Computed values

* Cd1 Ga2 O6 Sn1 [#164], in the CdAl2SnO6 lattice: r2SCAN+D3(BJ) mean distance to the nearest neighbour 1.935 Å, mean distance from the Ga site to its 4 nearest neighbours 1.875 Å
* GaAlP2 [Cm], -2.25% uniaxial strain along [010], other dimensions held: DFT (PBE) mean distance to the nearest neighbour 2.359 Å, shortest distance from Al to its first shell of neighbours 2.356 Å, longest distance from Al to its first shell of neighbours 2.372 Å
* Hf1 S6 Ta1 Zr1, 2D sheet, isotropic in-plane strain of +3%: DFT (PBE) mean distance to the nearest neighbour 2.528 Å, height between the outermost atoms 2.905 Å, shortest distance from S to its first shell of neighbours 2.479 Å, longest distance from S to its first shell of neighbours 2.612 Å
* Se [#152], ε_biax = +3% in the (0001) plane, all other strains zero: PBE+D3(BJ) mean distance to the nearest neighbour 2.430 Å, shortest distance from Se to its first shell of neighbours 2.430 Å, longest distance from Se to its first shell of neighbours 2.430 Å
* SnMoS4, sheet, -1% biaxial strain in its plane: DFT (PBE) mean distance to the nearest neighbour 2.455 Å, height between the outermost atoms 3.146 Å, shortest distance from Mo to its first shell of neighbours 2.410 Å, longest distance from Mo to its first shell of neighbours 2.433 Å
* Al3 Ir1 [#12], in the NiAl3 lattice: DFT (PBEsol) mean distance to the nearest neighbour 2.607 Å, mean distance from the Ir site to its 12 nearest neighbours 2.688 Å
* Mo1 Re1 Se4, 2D sheet, isotropic in-plane strain of -0.5%: DFT-LDA mean distance to the nearest neighbour 2.483 Å, height between the outermost atoms 3.583 Å, shortest distance from Se to its first shell of neighbours 2.465 Å, longest distance from Se to its first shell of neighbours 2.552 Å
* Al1 In2 N3 [#71], in the Sc2AlN3 lattice: DFT (r2SCAN) mean distance to the nearest neighbour 2.111 Å, mean distance from the In site to its 6 nearest neighbours 2.229 Å
* Cd1 Pb1 S1 Se1 [#186], under uniaxial strain of -2.25% in the [0001] direction, other dimensions fixed: DFT (PBE) mean distance to the nearest neighbour 2.680 Å, shortest distance from Cd to its first shell of neighbours 2.587 Å, longest distance from Cd to its first shell of neighbours 2.673 Å
* Ni3AgCu2Sn2 [Cmmm], +1.6% biaxial strain in the (100) plane, other dimensions held: DFT (PBE) mean distance to the nearest neighbour 2.656 Å, shortest distance from Sn to its first shell of neighbours 2.610 Å, longest distance from Sn to its first shell of neighbours 2.950 Å
* Bi4 Ca2 Hf1 Mn1 [#115], ε_biax = +1.5% in the (001) plane, all other strains zero: DFT (PBEsol) mean distance to the nearest neighbour 3.082 Å, shortest distance from Mn to its first shell of neighbours 2.903 Å, longest distance from Mn to its first shell of neighbours 3.164 Å
* Bi8 Te9 [#166], ε_biax = +2.25% in the (0001) plane, all other strains zero: PBE+D3(BJ) mean distance to the nearest neighbour 3.131 Å, shortest distance from Bi to its first shell of neighbours 3.085 Å, longest distance from Bi to its first shell of neighbours 3.289 Å
* ε-W2C, ε_biax = +3% in the (0001) plane, all other strains zero: DFT (r2SCAN) mean distance to the nearest neighbour 2.146 Å, shortest distance from W to its first shell of neighbours 2.142 Å, longest distance from W to its first shell of neighbours 2.161 Å
* Ru6Ge2Si [P-6], +1% biaxial strain in the (0001) plane, other dimensions held: DFT (PBEsol) mean distance to the nearest neighbour 2.425 Å, shortest distance from Ru to its first shell of neighbours 2.339 Å
* Ta4Al3Ru [Im-3m], on the lattice of Sc4Al3Ru: DFT (PBEsol) mean distance to the nearest neighbour 2.859 Å, mean distance from the Ta site to its 8 nearest neighbours 2.859 Å
* S6 Sn1 Ta2, 2D sheet: DFT (PBEsol) mean distance to the nearest neighbour 2.494 Å, height between the outermost atoms 3.790 Å, lattice constant a 3.207 Å, lattice constant b 19.91 Å, mean distance from the Sn site to its 4 nearest neighbours 2.711 Å
* Pd3Pb2S2 [R-3m], +2% uniaxial strain along [11-20], other dimensions held: DFT (PBEsol) mean distance to the nearest neighbour 2.502 Å, shortest distance from Pd to its first shell of neighbours 2.331 Å, longest distance from Pd to its first shell of neighbours 2.333 Å
* Cd2 Hg1 S1 Te2 [#156], in the HgZn2STe2 lattice: DFT (PBE) mean distance to the nearest neighbour 2.607 Å, mean distance from the Cd site to its first shell of neighbours 2.573 Å
* Ga2Al2N2AsP [P2], +1.5% biaxial strain in the (001) plane, other dimensions held: DFT (r2SCAN) mean distance to the nearest neighbour 2.103 Å, shortest distance from P to its first shell of neighbours 2.317 Å, longest distance from P to its first shell of neighbours 2.335 Å
* Pt4 S5 Se1 Te2, 2D sheet: DFT (PBE) mean distance to the nearest neighbour 2.452 Å, height between the outermost atoms 3.026 Å, lattice constant a 3.688 Å, lattice constant b 12.78 Å, mean distance from the Pt site to its 6 nearest neighbours 2.495 Å
* NbP [I41md], +2.25% biaxial strain in the (001) plane, other dimensions held: DFT (PBEsol) mean distance to the nearest neighbour 2.549 Å, shortest distance from P to its first shell of neighbours 2.549 Å, longest distance from P to its first shell of neighbours 2.570 Å
* InGa5As5Sb [P3m1], on the lattice of InGa5P5Sb: DFT-LDA mean distance to the nearest neighbour 2.388 Å, mean distance from the As site to its 4 nearest neighbours 2.405 Å
* P2 Se1 Te2, 2D sheet: DFT (PBEsol) mean distance to the nearest neighbour 2.685 Å, height between the outermost atoms 6.258 Å, lattice constant a 3.780 Å, mean distance from the P site to its 6 nearest neighbours 2.685 Å
* cubic perovskite CsMgF3, in the RbMgF3 lattice: DFT (PBE) mean distance to the nearest neighbour 2.232 Å, mean distance from the Cs site to its 12 nearest neighbours 2.915 Å